{"compound": "KTl3UO5", "space_group": "No. 8", "method": "r2SCAN", "volume [Å^3/atom]": 19.7}
{"compound": "neodymium orthoantimonate", "space_group": "No. 15", "method": "r2SCAN", "volume [Å^3/atom]": 13.4}